Computed values

Task: estimate the r2SCAN meta-GGA result for KPS (P2₁/m, No. 11).
Answer: E_f -0.78 eV per atom

Task: estimate the SCAN+rVV10 result for Zr₆PdIn (Pm-3, No. 200).
Answer: E_f -0.37 eV per atom